1. AlTaHfC in P-3m1, neutral carbon vacancy (VC) (next to 6 Ta), 32-atom cell: DFT (r2SCAN) DOS within ~0.4 eV of EF 0.403 states/eV per atom
2. PdSe in P6_3/mmc, (11-20) surface, 7.6 Å film: BLYP DOS within ~0.4 eV of EF 0.587 states/eV per atom
3. PdNi2 in P-3m1, neutral O interstitial, 27-atom cell: r2SCAN+rVV10 DOS within ~0.4 eV of EF 0.943 states/eV per atom, spin polarization around the Fermi energy -64.45 %, net spin magnetisation per cell 17.86 μB, largest atomic spin magnetic moment 0.954 μB
4. LaTi3Si4 in Pm, neutral Si vacancy (site 3 of 4), 32-atom cell: DFT (r2SCAN) DOS within ~0.4 eV of EF 0.656 states/eV per atom
5. V2CN in P4/mmm: DFT (PBE) DOS within ~0.4 eV of EF 0.688 states/eV per atom
6. Ga2InAs2Sb in P3m1, tellurium at the arsenic position (TeAs) (next to 1 Ga and 3 In), 12.5% Te: BLYP DOS within ~0.4 eV of EF 0.124 states/eV per atom
7. TaC in P6_3mc: PW91 DOS within ~0.4 eV of EF 0.353 states/eV per atom
8. MoTaS2Se2 in P3m1, neutral selenium on the sulfur site (SeS) (next to 3 Mo), 24-atom cell: PBE+D3(BJ) DOS within ~0.4 eV of EF 0.359 states/eV per atom
9. NiCoSi4 in R-3m: DFT (PBE) DOS within ~0.4 eV of EF 0.187 states/eV per atom
10. FeN in I-4m2, selenium at the nitrogen position (SeN), under +2.4% of biaxial strain in the (001) plane, 25% Se: SCAN DOS within ~0.4 eV of EF 0.691 states/eV per atom
11. CdSnTe2 in R-3m, neutral tellurium vacancy (VTe), 28-atom cell: DFT (PBEsol) DOS within ~0.4 eV of EF 0.277 states/eV per atom
12. Al3Pt2 in P-3m1, neutral aluminum vacancy (VAl) (6-fold site), 30-atom cell: DFT (PBEsol) DOS within ~0.4 eV of EF 0.227 states/eV per atom
13. 4H-NbSe2 in P-6m2, neutral selenium vacancy (VSe) (site 1 of 4), 36-atom cell: r2SCAN+D3(BJ) (remark: doubtful) DOS within ~0.4 eV of EF 0.646 states/eV per atom
14. CSi7 in Amm2, neutral silicon on the carbon site (SiC), 32-atom cell: DFT (PBE) DOS within ~0.4 eV of EF 0.085 states/eV per atom
15. Al2VTi3C2 in P3m1, tantalum at the titanium position (Ta_{Ti}) (site 3 of 3), 1 in 12: DFT-LDA DOS within ~0.4 eV of EF 0.462 states/eV per atom
16. ordered Hf0.5Ti1.5N in Amm2, tin at the titanium position (SnTi) (site 2 of 2), 8.33% Sn: rev-vdW-DF2 DOS within ~0.4 eV of EF 0.536 states/eV per atom
17. TiVC2 in R-3m: DFT (PBE) DOS within ~0.4 eV of EF 0.405 states/eV per atom
18. Sr4Pd8As4BiSbP2 in I4mm: DFT (PBEsol) DOS within ~0.4 eV of EF 0.422 states/eV per atom
19. MoTaSe4, two-dimensional crystal: RPBE (remark: doubtful) DOS within ~0.4 eV of EF 0.508 states/eV per atom
20. TaZr3Se8 in P2/m: optB86b-vdW DOS within ~0.4 eV of EF 0.300 states/eV per atom
21. VHfO4 in F222: DFT (PBE) (remark: doubtful) DOS within ~0.4 eV of EF 0.432 states/eV per atom, spin polarization around the Fermi energy 95.86 %
22. SnSi4C3Ge2 in P3m1: DFT (PBEsol) DOS within ~0.4 eV of EF 0.169 states/eV per atom
23. MoSi in P2_13: optB88-vdW DOS within ~0.4 eV of EF 0.679 states/eV per atom
24. TaHfSi in Fmmm, tungsten at the tantalum position (WTa), 1 in 12: DFT (PBE) DOS within ~0.4 eV of EF 0.553 states/eV per atom
25. FeMnV2 in P4/mmm: DFT (r2SCAN) (remark: doubtful) DOS within ~0.4 eV of EF 0.734 states/eV per atom, spin polarization around the Fermi energy 24.73 %, largest atomic spin magnetic moment 1.765 μB
26. hcp Ag, under -0.75% of biaxial strain in the (0001) plane: DFT (r2SCAN) DOS within ~0.4 eV of EF 0.273 states/eV per atom
27. In in Im-3m: DFT (r2SCAN) (remark: doubtful) DOS within ~0.4 eV of EF 0.523 states/eV per atom
28. Sr2Y2CP2 in P-6m2, neutral C vacancy, 28-atom cell: DFT (PBEsol) DOS within ~0.4 eV of EF 0.383 states/eV per atom
29. VMo2NbO8 in Pmmm: r2SCAN+rVV10 (remark: doubtful) DOS within ~0.4 eV of EF 0.563 states/eV per atom
30. ordered Hf0.75Ti0.25N in Pm-3m, neutral titanium vacancy (VTi), 32-atom cell: DFT (r2SCAN) DOS within ~0.4 eV of EF 0.340 states/eV per atom
31. B8 AlAs, neutral arsenic vacancy (VAs), 72-atom cell: DFT (r2SCAN) (remark: doubtful) DOS within ~0.4 eV of EF 0.127 states/eV per atom
32. GaIn2Te3 in Immm: DFT-LDA DOS within ~0.4 eV of EF 0.396 states/eV per atom